Calculated properties

| Formula | Symmetry | Functional | Atomic volume [Å³/atom] |
|---|---|---|---|
| SnCaAgNaS4 | I-4, #82 | MACE-MPA-0 (machine-learned potential) | 28 |